Computed values

| formula | symmetry | system | theory | remark | result |
|---|---|---|---|---|---|
| WCoP | Pnma, orthorhombic | slab: large | RPBE | +1.09 eV on another face | RPBE ΔE_ads(*C) 2.27 eV |
| Fe3Ni9Zn2P7 (12-31) surface | P-6, hexagonal | - | RPBE | - | RPBE ΔE_ads(*C) 2.23 eV; RPBE ΔE_ads(*O) 0.07 eV; ΔE_C* − ΔE_O* (RPBE) 2.16 eV |